First-principles data

Task: estimate the r²SCAN result for Ba8Zn7Mo(CO3)8F16 (space group Pm, no. 6).
Answer: theoretical bandgap 0.87 eV

Task: estimate the r²SCAN result for a Mg40Zn7GeN32(121) slab (space group Imm2, no. 44).
Answer: specific surface energy 1.15 J m⁻²

Q: What does r²SCAN give for a Pt3Cu4(3-2-12) slab (space group R-3, no. 148)?
A: The ΔE_C* (r2SCAN) is 1.826 eV, the CH3 adsorption energy using the regularized-restored SCAN (r²SCAN) functional is 0.42 eV and the ΔE(C*) − ΔE(CH3*) computed with r2SCAN is 1.41 eV.

Task: estimate the HSE result for Mg7Ta16AsO48 (space group Fmmm).
Answer: net magnetic moment μ 0.00 μB per atom

Q: What does r²SCAN give for a Pr4Ni3Zn(001) slab (space group Pmm2, no. 25) (remark: on the first side of (001), with the saddle 0.04 eV below the gas)?
A: The r2SCAN E_act for surface dissociation of NH3 (gas-phase initial state) is 0.00 eV.

Task: estimate the r²SCAN result for C14 ScOs2.
Answer: mass density 14.26 g/cc, energy relative to competing phases -181 meV per atom, cohesion energy 7.18 eV per atom and density of states at the Fermi level 0.88 per eV per atom

Q: What does r2SCAN+D4 give for La2O2Se (space group P-3m1, no. 164)?
A: The rigidity modulus is 51 GPa and the E-modulus is 132 GPa.

Q: What does HSE give for AsSe2 (space group C2/m)?
A: The theoretical bandgap is 0.96 eV.

Q: What does r2SCAN+rVV10 give for the (02-21) surface of Th3Pd4 (space group R-3)?
A: The specific surface energy is 1.61 J m⁻².

Q: What does GGA-PBEsol give for Ir3Si2 (space group P-3m1, no. 164)?
A: The bulk modulus B is 267 GPa.

Q: What does r²SCAN give for Tb2PdO4 (space group Cmce, no. 64)?
A: The cell volume per atom is 13.3 Å3/atom.

Q: What does r²SCAN give for V_Zn[0] in α2-Au3Zn?
A: The ΔM_tot per vacancy is 0.00 μ_B.